PBE gives Ba3SrH6N2Se12 in P-6 (remark: doubtful: the cell and its end members may not have kept one structure) a ΔE<sub>mix</sub> vs. P-62m Ba<sub>2</sub>H<sub>3</sub>NSe<sub>6</sub> and P-62m Sr<sub>2</sub>H<sub>3</sub>NSe<sub>6</sub> of 1.693 meV per atom.
PBE predicts that BaSr3H6N2Se12 in P-6 (remark: doubtful: the cell and its end members may not have kept one structure) has a ΔE<sub>mix</sub> vs. P-62m Ba<sub>2</sub>H<sub>3</sub>NSe<sub>6</sub> and P-62m Sr<sub>2</sub>H<sub>3</sub>NSe<sub>6</sub> of 1.763 meV per atom.